DFT results

Calculations on the CaCuMg(101̄0) surface (space group P6̄2m) (t_film = 19.5 Å) with r²SCAN (remark: doubtful) yield a D(E) averaged from about 0.2 eV below to about 0.2 eV above E_F of 0.550 states/eV per atom. With r²SCAN, we obtain for the Pt₂SnU(112̄0) surface (space group P6₃/mmc) (t_film = 6.2 Å) (remark: doubtful) an E_vac − E_F of 3.86 eV. With r²SCAN, we obtain for AlBaIrO₆ (space group P312) a lattice parameter along the a axis of 5.094 Å, a c of 5.683 Å, a calculated density of 5.883 g cm⁻³, an average nearest-neighbor distance of 1.981 Å and a smallest interatomic separation of 1.890 Å. With GGA-PBEsol, we obtain for Pb substituting for Al in K2H2AlOF5 (space group Cmcm) (1 in 4) a total magnetization of the cell of 1 Bohr magnetons and a maximum spin magnetic moment on a single atom of 0.209 Bohr magnetons. With HSE, we obtain for AgAl₃Ga₂ (space group C2/m) (remark: doubtful) a D(E) averaged from about 0.4 eV below to about 0.4 eV above E_F of 0.320 states/eV per atom. Calculations on the (11-20) surface of Cs5CuSb2 (space group R-3m) (9.5 Å film) with r2SCAN+rVV10 yield a specific surface energy of 0.37 J/m2. With HSE, we obtain for Pb₆S₇SeSn₂ (space group Pmmm) a computed maximum bandgap in the neighbourhood of the Fermi energy of 0.259 eV and a computed electronic gap between occupied and empty levels of 0.259 eV. With optB88-vdW, we obtain for a 2D sheet of NbSSe₃W (space group Pmn2₁) (number of layers: 3) a D(E) averaged from about 0.2 eV below to about 0.2 eV above E_F of 0.461 states/eV per atom. Calculations on a neutral F vacancy in Li2CrO2F (space group P-3m1) (24-atom cell, from the pure elements) with N12 (remark: not the ground state) yield an E_f of 6.49 eV. Calculations on the La₃PSe₂(010) surface (space group C2/m) (t_film = 19.1 Å) with GGA-PBEsol yield a specific surface energy of 1.28 J/m2. Calculations on the Cl₆GeRbSc(112̄0) surface (space group P312) (t_film = 10.0 Å) with HSE yield a computed direct band gap of 4.450 eV. With vdW-DF3-opt2, we obtain for CoNi₂Si₅V (space group Imm2) a D(E) averaged from about 0.2 eV below to about 0.2 eV above E_F of 0.370 states/eV per atom.